Computed values

4H-silicon carbide, defect pair of a vanadium-for-Si substitution and H at an interstitial site, 4H structure, net charge +1, near-Cs geometry, strictly C1; PBEsol at r²SCAN's lattice; bond length H-C (at the defect): 1.119 Å
h-boron nitride, C_{B}-H_{i}, experimental lattice constants, q = 0, C_3v point group; RPBE; bond length H-C (at the defect): 1.093 Å